DFT results

Within r2SCAN, NiGeAs (space group Pmn21) is found to have a modulus of rigidity of 74 GPa and a Young's modulus E of 185 GPa. Within r2SCAN, ScTi$_{8}$B$_{18}$ (space group P6/mmm) is found to have a modulus of rigidity of 267 GPa and a Young's modulus E of 592 GPa. Within r2SCAN+U, FeGa$_{7}$(BAs$_{4}$O$_{16}$)(AsO$_{4}$)$_{5}$ (space group P1) is found to have a modulus of rigidity of 24 GPa and a Young's modulus E of 59 GPa. GeAs (space group R3m) was studied in r2SCAN, where its modulus of rigidity equals 23 GPa and its Young's modulus E equals 57 GPa. ErNiAl (space group P-62m) was studied in r2SCAN, where its modulus of rigidity equals 39 GPa and its Young's modulus E equals 104 GPa. Within PBEsol, PbCdAl$_{2}$Hf$_{9}$N$_{6}$ (space group P3m1) is found to have a modulus of rigidity of 92 GPa and a Young's modulus E of 231 GPa. ordered ZrVGe$_{0.75}$Si$_{0.25}$ (space group P4mm) was studied in r2SCAN, where its modulus of rigidity equals 85 GPa and its Young's modulus E equals 210 GPa. V6WRu (space group I4/mmm) was studied in r2SCAN, where its modulus of rigidity equals 86 GPa and its Young's modulus E equals 228 GPa.